DFT results

* shorted ZrO$_2$ FeCAP (Pca21 phase, (001) orientation) with IrAl(110) on both sides, 8 cation planes thick, CsCl-type IrAl strained to fit the film, abrupt single-domain model, polarization counted from cubic fluorite, polarized from bottom to top, with one O moved from the film's outermost layer into the electrode at the bottom interface, one per 80 Å², neutral cell: PBEsol with a finer k-mesh on r2SCAN+rVV10 geometries (remark: the same calculation in r2SCAN+rVV10 missed its lab check; an electrode reconstructed) energy change on moving that oxygen atom into the electrode 2.26 eV
* zero-bias MIM junction of FE Hf$_{0.5}$Zr$_{0.5}$O$_2$(001) (Pca2_1) with Cu(111) on both sides, 8 cation planes thick, ordered alloy, fcc Cu strained to fit the film, abrupt single-domain model, polarization counted from cubic fluorite, polarized from bottom to top, with one O moved from the film's outermost layer into the electrode at the top interface, one per 79 Å², neutral cell: r2SCAN+rVV10 (remark: this method missed its lab check) energy change on moving that oxygen atom into the electrode 4.03 eV
* zero-bias MIM junction of FE ZrO$_2$(001) (Pca2_1) with Pt(110) on both sides, 8 cation planes thick, fcc Pt strained to fit the film, abrupt single-domain model, polarization counted from cubic fluorite, polarized from bottom to top, with one O moved from the film's outermost layer into the electrode at the bottom interface, one per 80 Å², neutral cell: r2SCAN+rVV10 (remark: this method missed its lab check; the electrode is strained by up to 5.3%; an electrode reconstructed; the defect may be spread over several sites) energy change on moving that oxygen atom into the electrode 2.87 eV
* shorted ZrO$_2$ FeCAP (Pca21 phase, (001) orientation) with RhAl(110) on both sides, 8 cation planes thick, CsCl-type RhAl strained to fit the film, abrupt single-domain model, polarization counted from cubic fluorite, polarized from bottom to top, with one O moved from the film's outermost layer into the electrode at the bottom interface, one per 80 Å², neutral cell: LDA on r2SCAN+rVV10 geometries (remark: the same calculation in r2SCAN+rVV10 missed its lab check; the moved atom left the layer that it was put in) energy change on moving that oxygen atom into the electrode 1.11 eV
* zero-bias MIM junction of FE HfO$_2$(001) (Pca2_1) with Ir(110) on both sides, 8 cation planes thick, fcc Ir strained to fit the film, abrupt single-domain model, polarization counted from cubic fluorite, polarized from bottom to top, with one O moved from the film's outermost layer into the electrode at the bottom interface, one per 79 Å², neutral cell: PBEsol on r2SCAN+rVV10 geometries (remark: the same calculation in r2SCAN+rVV10 missed its lab check) energy change on moving that oxygen atom into the electrode 4.64 eV
* a shorted capacitor of polar (Pca21) HfO2 (001) between O-ended IrO2(100) electrodes, 8 cation planes thick, rutile IrO2 strained to fit the film, abrupt single-domain model, polarization counted from cubic fluorite, polarized from bottom to top, with one O moved from the film's outermost layer into the electrode at the bottom interface, one per 79 Å², neutral cell: r2SCAN+rVV10 (remark: this method missed its lab check; the electrode is strained by up to 5.1%; includes a slide or shear of the stack; the film became distorted at an interface) energy change on moving that oxygen atom into the electrode 4.42 eV
* MFM capacitor at V = 0 (film: Pca21 Hf$_{0.5}$Zr$_{0.5}$O$_2$ (001), both electrodes: ZrB$_2$ (0001) with Zr termination), 8 cation planes thick, ordered alloy, AlB2-type ZrB2 strained to fit the film, abrupt single-domain model, polarization counted from cubic fluorite, polarized from bottom to top, with one O moved from the film's outermost layer into the electrode at the top interface, one per 79 Å², neutral cell: PBEsol on r2SCAN+rVV10 geometries (remark: the same calculation in r2SCAN+rVV10 missed its lab check; the moved atom left the layer that it was put in; the film became distorted at an interface) energy change on moving that oxygen atom into the electrode 0.10 eV